DFT results

At the WC level, 6H-carborundum (No. 186) (input structure: variant 2 in space group P63mc) (remark: doubtful: it includes the strain energy of another functional's geometry) shows an energy relative to the P63mc (form 1) phase of -0.23 meV atom⁻¹.